| Crystal | Symmetry | Case | Theory | Remark | Result |
|---|---|---|---|---|---|
| clean (100) surface of copper | - | etch step XeF2(g) → F (on 2 Cu) + XeF (on 2 Cu) (XeF2 breaking its Xe-F bond), periodic surface cell, 1.01 nm² in area | RPBE//r²SCAN+rVV10 | not checked against measurements | reaction energy (from the separated reactants to the product) -1.44 eV |
| rhombohedral TiBaO3 | - | arsenic-on-oxygen substitution (As_O), growth conditions chosen to minimise the dopant's formation energy, chemical potentials of -0.18 eV (As) and -4.18 eV (O) referenced to the elements | r²SCAN with HSE06 band edges | an unsure finite-size correction; not checked against measurements | formation energy with Fermi level at valence band top (charge +5) -6.36 eV |
| reaction Ru(dmpd)2* → Ru(CH3C(CH)CHC(CH2)CH3)(dmpd)* + H* on Ru(0001) precovered with 5.0 H per nm² | - | 1.59 nm² cell, dmpd: 2,4-dimethylpentadienyl | optB88-vdW//rev-vdW-DF2 | the same calculation in rev-vdW-DF2 missed its lab check on clean surfaces' barriers; the search may have missed a lower arrangement of the layer; the barrier may be too low, as DFT didn't follow the whole path; no saddle, as the path falls straight to the products | energy of the proposed path's top above the adsorbed reactant 0.21 eV |
| W | Pm-3n | vacancy-trapped hydrogen, the lowest of the inequivalent W sites, H next to 4 W, including the vacancy's formation, H taken from H2 gas | PBEsol on rescaled r²SCAN geometries | not checked against measurements | solution energy (without zero-point energy) 3.25 eV; solution energy (with zero-point energy from r2SCAN) 3.26 eV |